DD-PBE0 on HSE06 geometries gives a Ga self-interstitial in InGaZnO4 (P2/m, monoclinic) (Ga and Zn ordered in rows, charge +2, spin 1/2, about Cs symmetry, nucleus: Ga with 5 O at 1.86 to 2.03 Å, 4.85 Å from the atom with the most spin) (remark: this charge is never the stable one; the isotropic part lacks core polarization) an isotropic hyperfine parameter a(⁶⁹Ga) of 44.3 MHz and an axial hyperfine coupling constant b of ⁶⁹Ga (with A∥ = a + 2b) of 1.07 MHz.

hybrid DFT (HSE06) gives interstitial W in wurtzite GaN (P63mc) (charge +3, spin 1/2, about Cs symmetry, nucleus: Ga with 4 N at 1.88 to 2.10 Å and 1 Ga at 2.49 Å, 3.75 Å from the atom with the most spin, mean of 2 alike) (remark: the isotropic part lacks core polarization) an isotropic hyperfine parameter a(⁶⁹Ga) of 27.1 MHz and an axial hyperfine coupling constant b of ⁶⁹Ga (with A∥ = a + 2b) of 1.39 MHz.

DD-PBE0 on HSE06 geometries predicts that a P self-interstitial in cubic GaP (charge 0, spin 1/2, about Cs symmetry, nucleus: Ga with 4 P at 2.24 to 2.40 Å, 2.24 Å from the atom with the most spin) (remark: the isotropic part lacks core polarization) has an isotropic hyperfine parameter a(⁶⁹Ga) of -45.5 MHz and an axial hyperfine coupling constant b of ⁶⁹Ga (with A∥ = a + 2b) of -2.82 MHz.

hybrid DFT (HSE06) predicts that a Ga-on-As antisite in zincblende GaAs (F-43m, cubic) (charge +1, spin 3/2, about Td symmetry, nucleus: Ga with 4 Ga at 2.56 to 2.59 Å, part of the defect and with the most spin) (remark: the ground state is unsure; the isotropic part lacks core polarization) has an isotropic hyperfine parameter a(⁶⁹Ga) of -119 MHz and an axial hyperfine coupling constant b of ⁶⁹Ga (with A∥ = a + 2b) of 0.00 MHz.

PBEsol on HSE06 geometries predicts that a Ga atom occupying a Ti lattice site in rutile TiO2 (P4_2/mnm, tetragonal) (charge +1, spin 1, about Cs symmetry, nucleus: Ga with 6 O at 1.93 to 2.02 Å, part of the defect, 2.02 Å from the atom with the most spin) (remark: the isotropic part lacks core polarization) has an isotropic hyperfine parameter a(⁶⁹Ga) of -56.5 MHz and an axial hyperfine coupling constant b of ⁶⁹Ga (with A∥ = a + 2b) of -0.41 MHz.

PBEsol on HSE06 geometries predicts that a Na atom occupying a Ga lattice site in beta-Ga2O3 (charge -1, spin 1/2, on the Ga site with 6 O at a mean 2.00 Å, about C1 symmetry, nucleus: Ga with 4 O at 1.81 to 1.90 Å, 1.9 Å from the atom with the most spin) (remark: the isotropic part lacks core polarization) has an isotropic hyperfine parameter a(⁶⁹Ga) of -63.9 MHz and an axial hyperfine coupling constant b of ⁶⁹Ga (with A∥ = a + 2b) of -1.68 MHz.

PBEsol on HSE06 geometries gives a Ga atom occupying a Hf lattice site in HfZrO4 (Pc, monoclinic) (polar orthorhombic phase, Hf and Zr in alternate (001) planes, charge 0, spin 1/2, about C1 symmetry, nucleus: Ga with 6 O at 1.98 to 2.05 Å, part of the defect, 2.03 Å from the atom with the most spin) (remark: a lower, rearranged state exists; the isotropic part lacks core polarization) an isotropic hyperfine parameter a(⁶⁹Ga) of -73.4 MHz and an axial hyperfine coupling constant b of ⁶⁹Ga (with A∥ = a + 2b) of 0.63 MHz.